First-principles data

crystal & system & theory & remark & activation energy of the defect's diffusivity (charge +2, 100 to 400 °C) [eV] & log10 of the diffusivity's Arrhenius prefactor in cm²/s (charge +2, 100 to 400 °C) \\
\hline
missing oxygen atom in a low-density amorphous InGaZnO$_{4}$ network of 5.53 g/cm³ & 168-atom sample no. 8 & HSE06 (relaxed in HSE06) + transition-state theory with r²SCAN prefactors & a learned potential made the glass; not checked against measurements & 1.22 & -2.7 \\